Computed values

We ran DFT (PBE) on the point defect As_{Sb} in ZrTiAl₂Sb₂ (zirconium titanium aluminum antimonide) (#22) (25% As) and found that its electronic DOS in a window of about ±0.4 eV centered on the Fermi energy is 0.475 states/eV per atom.

We ran DFT (PBE) on the point defect In_{Al} in Ru-Al compound RuAl (#123) (under -2.4% of biaxial strain in the (001) plane, 1 in 16) and found that its electronic DOS in a window of about ±0.4 eV centered on the Fermi energy is 0.713 states/eV per atom.

We ran WC on Na (Im-3m) and found that its electronic DOS in a window of about ±0.4 eV centered on the Fermi energy is 0.465 states/eV per atom.

When the point defect Nb_{Re} in ReO₃ (rhenium oxide) (#182) (under +1.5% of biaxial strain in the (0001) plane, 16.7% Nb) is calculated with r2SCAN meta-GGA, the electronic DOS in a window of about ±0.4 eV centered on the Fermi energy is 0.248 states/eV per atom.